DFT results

Ni3Al7 [Im-3m] by DFT-PBE => calculated band gap 0.00 eV
CsCaBi [P4/nmm] by HSE06 with spin-orbit coupling => calculated band gap 1.28 eV
brownmillerite-type Ca2Al2O5 by DFT-HSE06 => calculated band gap 5.34 eV
Be4BP [I41/amd] by r²SCAN+rVV10 => calculated band gap 0.00 eV
Ba3Co3O8 [P-3m1] by r²SCAN+U => calculated band gap 1.32 eV
PtVO4 [I41md] by DFT-HSE06 => calculated band gap 2.22 eV
kiddcreekite (Cu6SnWS8) by DFT-HSE06 => calculated band gap 2.09 eV
Li5NS [P4/mmm], start: r²SCAN by GW (G0W0 from r²SCAN) => calculated band gap 3.17 eV